First-principles data

When In4Al2NSbAs4 [Pm] is calculated with HSEsol, the mixing energy relative to In4Al2NSb5 and In4Al2NAs5 in the Pm structure is 21.62 meV per atom.